We ran DFT-PBEsol on the (11-20) NiPtO2 surface (R-3m) (4.3 Å thick film) (remark: not the ground state) and found that its electronic density of states near the Fermi level (within about 0.2 eV) is 0.657 states/eV per atom, its spin polarization near E_F is 1.30 % and its maximum atom-resolved spin moment is 0.839 μB. We ran DFT-PBEsol on a substitutional tantalum impurity at the titanium site in Ti2Gd2O7 (Fd-3m) (substitution level 1/8) and found that its a-axis lattice constant is 10.17 Å, its average distance from the dopant site to its 6 nearest neighbors is 1.978 Å and its per-atom volume change ΔV/V_0 is 1.211 %. When a neutral chlorine-site vacancy (next to 2 Gd) in Gd2SCl4 (C2/c) (28-atom host supercell) is calculated with DFT-PBEsol, the net μ_spin per cell is 55 μB and the maximum atom-resolved spin moment is 6.853 μB. When a substitutional germanium impurity at the aluminum site in AlPt6Ta (P4/mmm) (substitution level 1/4) is calculated with DFT-r2SCAN, the electronic density of states near the Fermi level (within about 0.4 eV) is 0.344 states/eV per atom. We ran DFT-r2SCAN on the (11-20) Ga2MnMo3C2 surface (P3m1) (6.0 Å thick film) and found that its electronic density of states near the Fermi level (within about 0.2 eV) is 0.559 states/eV per atom, its spin polarization near E_F is 2.01 % and its maximum atom-resolved spin moment is 3.377 μB. We ran PET-OMAD-S (machine-learned potential) on the (110) D03-type AlV3 surface (6.4 Å thick film) and found that its specific surface energy is 2.30 J m⁻². When a substitutional cadmium impurity at the gallium site (site 3 of 4) in Ga9ZnMg2 (P4/mmm) (substitution level 1/18) is calculated with DFT-HSE06 (remark: doubtful: it includes the strain energy of another functional's geometry), the substitution energy E_sub is 0.18 eV. When a neutral aluminum antisite on the cerium site in Al3PdCe (I4mm) (25-atom host supercell) is calculated with DFT-PBEsol, the average nearest-neighbor outward relaxation at the defect site is 0.004 Å and the max. displacement of host atoms is 0.232 Å. When AlPt5 (P4/mmm) is calculated with r2SCAN+SOC, the electronic density of states near the Fermi level (within about 0.2 eV) is 0.955 states/eV per atom. We ran SCAN on Sc4B7C (P6/mmm) (widely separated impurity pair) and found that its electronic density of states near the Fermi level (within about 0.4 eV) is 0.263 states/eV per atom. When the (010) GaHf5 surface (Cmmm) (13.1 Å thick film) is calculated with DFT-PBEsol, the electronic density of states near the Fermi level (within about 0.2 eV) is 1.447 states/eV per atom. We ran DFT-r2SCAN on PbPt2Hf (P4/mmm) and found that its electronic density of states near the Fermi level (within about 0.4 eV) is 0.596 states/eV per atom. When a substitutional zinc impurity at the gallium site in chalcopyrite GaCuS2 (I-42d) (substitution level 1/8) is calculated with mBEEF (remark: doubtful), the theoretical maximum gap around the Fermi energy is 1.465 eV. In experiments on undoped GaCuS2 (I-42d), the band gap is 2.46 eV (single crystal, 110 K, direct, A transition, E parallel c, stoichiometric yellow crystal, reflection). We ran DFT (LDA) on a neutral Cu interstitial in PbCdBr2I2 (C2/m) (36-atom cell) and found that its theoretical maximum gap around the Fermi energy is 1.818 eV and its theoretical occupied-unoccupied gap is 0.000 eV. We ran EV93 on a (100)-oriented film of ZnSr2PAs (about 14 Å thick, orientation given in the ordered crystal's axes, with bismuth in place of the outermost phosphorus) and found that its work function Φ is 2.80 eV. When a neutral gold-site vacancy in Al3Au2IrZrHf2 (Amm2) (36-atom host supercell) is calculated with vdW-DF-C09, the electronic density of states near the Fermi level (within about 0.4 eV) is 0.596 states/eV per atom.